Simulation summary

r2SCAN predicts that triclinic Ga4Se3S5 (P1, No. 1) has a density of 3.880 g/cm³, a mean distance to the nearest neighbour of 2.269 Å, a lattice constant a of 6.502 Å, a lattice constant b of 7.328 Å, a lattice constant c of 7.499 Å and a mean distance from Se to its 2 nearest neighbours of 2.340 Å.